Simulation summary

| Compound | Case | Functional | Remark | ¹⁷O quadrupole coupling constant (C_Q) [MHz] |
|---|---|---|---|---|
| low-density a-InGaZnO4 model with ρ = 5.24 g·cm⁻³ | O atom (bonded to 2 In and 1 Zn; 2.88 Å from the defect) at an O vacancy (charge 0; the missing O was bonded to 2 In, 1 Ga and 1 Zn; nearest metals Ga at 1.6 Å, Zn at 1.7 Å, In at 2.5 Å, In at 3.2 Å and Ga at 3.8 Å) | LAK on r2SCAN geometries | such values missed their lab check; a learned potential made the glass; the sign means little, as η is near 1 | 4.01 |